Calculated properties

[r²SCAN] AlB2-type B2Y, O(B) center, 1-in-16 replacement: length of lattice vector a = 3.330 Å, length of lattice vector c = 3.828 Å, avg. dopant–NN distance (3 neighbors) = 2.167 Å, ΔV_atom/V_atom = 0.752 %
[r²SCAN] TaNb3AsP3 [Cm], N substituting for P (site 5 of 6), 1 in 12: length of lattice vector a = 15.25 Å, lattice constant b = 3.334 Å, length of lattice vector c = 11.95 Å, avg. dopant–NN distance (6 neighbors) = 2.403 Å, ΔV_atom/V_atom = -1.872 %
[r²SCAN] Mg2Cd2Zn4AsTe7 [Cm], far pair: length of lattice vector a = 27.21 Å, lattice constant b = 8.722 Å, length of lattice vector c = 8.664 Å, shortest As···As pair distance d_min = 7.769 Å
[r²SCAN] chalcopyrite-type P2SiZn, Na(Zn) center, 1-in-8 replacement: length of lattice vector a = 5.422 Å, length of lattice vector c = 10.52 Å, avg. dopant–NN distance (4 neighbors) = 2.592 Å, ΔV_atom/V_atom = 2.149 %
[r²SCAN] Pd12CuSn3 [P4/mmm]: length of lattice vector a = 3.990 Å, length of lattice vector c = 15.64 Å
[r²SCAN] Ba6FO5 [No. 12], As(O) center (site 2 of 3), 1-in-15 replacement: length of lattice vector a = 6.918 Å, lattice constant b = 11.93 Å, length of lattice vector c = 6.879 Å, avg. dopant–NN distance (6 neighbors) = 3.020 Å, ΔV_atom/V_atom = 4.911 %
[r²SCAN] rock-salt CHf [No. 225], Re(Hf) center, 1-in-16 replacement: length of lattice vector a = 4.614 Å, avg. dopant–NN distance (6 neighbors) = 2.252 Å, ΔV_atom/V_atom = -1.703 %
[GGA-PBEsol] AgF3Rb [No. 140], O(F) center (site 2 of 2), with 16.7% oxygen: length of lattice vector a = 6.381 Å, length of lattice vector c = 8.012 Å, avg. dopant–NN distance (2 neighbors) = 1.970 Å, ΔV_atom/V_atom = -0.493 %
[r²SCAN] CaCo4LaP4 [No. 123]: length of lattice vector a = 3.834 Å, length of lattice vector c = 10.20 Å, D_calc = 5.964 g/cm3, average nearest-neighbour interatomic distance = 2.382 Å, minimum atomic pair distance r_min = 2.208 Å
[r²SCAN] Ca3O4Zn [No. 31], F(O) center (site 3 of 3), 1-in-16 replacement: length of lattice vector a = 7.730 Å, lattice constant b = 6.724 Å, length of lattice vector c = 4.743 Å, avg. dopant–NN distance (5 neighbors) = 2.481 Å, ΔV_atom/V_atom = 2.036 %
[GGA-PBEsol] TbTl3 [Pm-3m], Y substituting for Tb, 25% Y (remark: not the ground state): length of lattice vector a = 4.682 Å, avg. dopant–NN distance (12 neighbors) = 3.312 Å, ΔV_atom/V_atom = -0.086 %
[r²SCAN] Ag7In6 [R-3m]: length of lattice vector a = 5.715 Å, length of lattice vector c = 28.51 Å
[r²SCAN] AlZn7 [No. 12]: length of lattice vector a = 5.486 Å, lattice constant b = 5.486 Å, length of lattice vector c = 8.225 Å
[HSE] Hf3O12Pb4Ti [No. 6], Al(Pb) center (site 3 of 3), 1-in-8 replacement: length of lattice vector a = 4.172 Å, lattice constant b = 11.48 Å, length of lattice vector c = 5.831 Å, avg. dopant–NN distance (3 neighbors) = 1.821 Å, ΔV_atom/V_atom = -0.077 %
[r²SCAN] MgCu2O3 [Pmmn], Fe substituting for Mg, 1 in 8: length of lattice vector a = 4.013 Å, lattice constant b = 9.423 Å, length of lattice vector c = 3.176 Å, avg. dopant–NN distance (6 neighbors) = 2.052 Å, ΔV_atom/V_atom = 0.505 %
[r²SCAN] Ti2NbRuAl4 [Pmmm]: length of lattice vector a = 3.941 Å, lattice constant b = 3.973 Å, length of lattice vector c = 7.911 Å
[GGA-PBEsol] Br6Cu2Mo, Cl(Br) center in a sheet, 1-in-24 replacement: length of lattice vector a = 6.537 Å, distance between the outermost atomic planes = 3.077 Å, avg. dopant–NN distance (2 neighbors) = 2.289 Å, change in the in-plane area per atom = -0.341 %
[r²SCAN] F6Mn2Sr [No. 12], Au(Mn) center, 1-in-8 replacement (remark: not the ground state): length of lattice vector a = 11.36 Å, lattice constant b = 4.017 Å, length of lattice vector c = 7.509 Å, avg. dopant–NN distance (6 neighbors) = 2.577 Å, ΔV_atom/V_atom = 1.180 %
[r²SCAN] F6InLiRb2 [No. 225]: length of lattice vector a = 8.381 Å
[GGA-PBEsol] CuAu-I-type MnPt, vanadium-on-Pt substitution, 1-in-16 replacement: length of lattice vector a = 2.721 Å, length of lattice vector c = 3.716 Å, avg. dopant–NN distance (12 neighbors) = 2.672 Å, ΔV_atom/V_atom = -1.094 %
[r²SCAN] Al2GeTe [No. 122]: length of lattice vector a = 5.981 Å, length of lattice vector c = 11.96 Å
[GGA-PBEsol] HfO2Se2Zr [No. 25]: length of lattice vector a = 3.930 Å, lattice constant b = 3.943 Å, length of lattice vector c = 7.564 Å
[r²SCAN] Ni3V [No. 194]: length of lattice vector a = 4.938 Å, length of lattice vector c = 4.116 Å, D_calc = 8.673 g/cm3, average nearest-neighbour interatomic distance = 2.464 Å, mean V–neighbor distance (12 nearest neighbors) = 2.487 Å
[r²SCAN] RuSc6Te2 [No. 157], Y(Sc) center (11-fold site), 1-in-18 replacement: length of lattice vector a = 7.715 Å, length of lattice vector c = 3.873 Å, avg. dopant–NN distance (11 neighbors) = 3.270 Å, ΔV_atom/V_atom = 1.550 %